First-principles data

According to r2SCAN, Cu replacing B in zinc-blende BP (1 in 27) has a substitutional energy of 3.27 eV.
At the LDA level, the (010) surface of PtNi3Si4 (P21/m) (8.5 Å film) shows a calculated Eg of 0.00 eV.
At the SG4 level, a neutral W vacancy (next to 8 W) in TiTa2W5 (I4/mmm) (32-atom cell) shows an electronic DOS in a window of about ±0.4 eV centered on the Fermi energy of 0.896 states/eV per atom.
At the r2SCAN level, C₃HfNTa₄ (Cm, monoclinic) shows a formation energy from the elements of -0.88 eV atom⁻¹.
According to LDA, Mg substituting for Co in orthorhombic CoSe2 (Pnnm) (1 in 8) has an electronic DOS in a window of about ±0.4 eV centered on the Fermi energy of 0.647 states/eV per atom.
According to r2SCAN+rVV10, a neutral Al-site vacancy (next to 10 Al and 2 Mn) in Al₅Mn (P6̄2m, hexagonal) (36-atom cell) (remark: doubtful: the cell isn't fully relaxed) has a calculated electronic gap between occupied and empty levels of 0.000 eV.
At the HSE06 level, a (110)-oriented Ca₂Nb₂O₇ surface (C2/m, monoclinic) (16.4 Å film) shows a calculated minimum direct band gap of 5.453 eV.
At the r2SCAN level, Be₂Mg₄SSe₂Te₃ (Cm, monoclinic) shows an electron band mass of 0.28 m0.
According to r2SCAN, S replacing F (6-fold site) in F₇NiRb₃ (P4/mbm, tetragonal) (1 in 28) (remark: doubtful: two programs disagree under PBEsol) has a largest atomic spin magnetic moment of 1.322 μB.
At the r2SCAN level, Al replacing Si (site 1 of 2) in C₂HfSi (P6₃mc, hexagonal) (8.33% Al) shows a calculated widest gap in the density of states around EF of 1.031 eV and a calculated electronic gap between occupied and empty levels of 0.000 eV.
According to LDA, a (110)-oriented AgCu₄ surface (P4/mmm, tetragonal) (7.6 Å film) (remark: doubtful: it includes the strain energy of another functional's geometry) has a surface formation energy of 1.70 J/m².
At the r2SCAN level, AgGaMg₂Se₄ (I4̄2m, tetragonal) shows a calculated minimum direct band gap of 2.000 eV.
According to rev-vdW-DF2, a (110)-oriented Sc₄Y surface (I4/mmm, tetragonal) (7.0 Å film) has a workfunction of 3.05 eV.
At the PBEsol level, a (010)-oriented As₂Sc₃Se surface (Immm, orthorhombic) (10.8 Å film) shows a calculated Eg of 0.00 eV.
At the PET-OMat-S (machine-learned potential) level, AgLaLi₂Y₂ (I4mm, tetragonal) shows an energy of mixing ΔE_mix (reference states: LaY₂Ag₃ and LaY₂Li₃, both in space group P4/mmm) of -12.93 meV/atom.
At the HSE06 level, a (010)-oriented NiPt₅ surface (Cmmm, orthorhombic) (17.4 Å film) (remark: doubtful: it includes the strain energy of another functional's geometry) shows a surface formation energy of 1.63 J/m².